ZrTa2C (Cmmm)
functional: HISS
remark: without LO-TO splitting
top optical phonon: 773 cm-1

Zr4Si4Se3S (I4mm)
functional: PET-OMAD-S (machine-learned potential)
bulk modulus: 113 GPa